DFT results

At the r2SCAN+rVV10 level, orthorhombic SrMn₂P₂ in #62 shows a V/N of 20 Å³/atom.
At the DFT-r2SCAN level, the (010) surface of Ba2Mn2O5 in Ama2 shows a surface energy σ of 0.9 J/m^2.
According to DFT-r2SCAN, orthorhombic Cs₂ZnOF₂ in #63 has a magnetic moment of 0.0 μ_B/atom.
At the DFT-HSE06 level, tetragonal perovskite BiCoO₃ shows a calculated minimum vertical gap between the valence and conduction bands of 3.24 eV.
At the r2SCAN+rVV10 level, TiVO4(NO3) in Pbca shows a calculated minimum vertical gap between the valence and conduction bands of 2.63 eV.
According to r2SCAN+U, MnFe2F9 in C2/c has a largest atomic magnetic moment of 4.08 μ_B, a μ0M of 0.00 T and an energy of the lowest non-ferromagnetic order relative to the ferromagnetic state of -87 meV per magnetic atom.
According to DFT-r2SCAN, tetragonal FeRuO₄ in #109 has an energy relative to competing phases of -7 meV atom⁻¹.
According to DFT-r2SCAN, the (210) surface of MoMn in Pm-3m has a WF of 4.0 eV.
At the r2SCAN+U level, RuV2O5 in Pmn21 shows a V/N of 10 Å³/atom.
According to DFT-r2SCAN, Ba2ZnMoO6 in R-3m has a V/N of 14 Å³/atom.
At the PBEsol+DMFT at 600 K with a fixed double counting, paramagnetic level, hexagonal ZrTiVMn₃ in #186 (double counting: fixed, bands: pbesol, kelvin: 600) shows an energy gap from paramagnetic DMFT of 0.0 eV, a m*/m_band (DMFT) of 1.80, a DMFT Sommerfeld coefficient per mole of formula units of 39.1 mJ/(mol K²), a DMFT long-time local moment along one axis in the paramagnetic state, maximum over sites of 0.90 μ_B and a largest single-axis instantaneous local moment from dynamical mean-field theory of 2.30 μ_B.
At the DFT-r2SCAN level, NaBaP in P63/mmc shows a modulus of rigidity (G) of 25 GPa and a modulus of elasticity of 60 GPa.
At the r2SCAN+U level, rhombohedral MgW₉O₂₄ in #146 shows a V/N of 19 Å³/atom.
At the r2SCAN+rVV10 level, ZnMnCrTe3 in P3m1 shows a V/N of 26 Å³/atom.
At the r2SCAN+rVV10 level, tetragonal ScNbSe₄ in #91 shows a magnetic moment of 0.0 μ_B/atom.
At the r2SCAN+rVV10 level, trigonal Al₂Te₃ in #156 shows a magnetic moment of 0.0 μ_B/atom.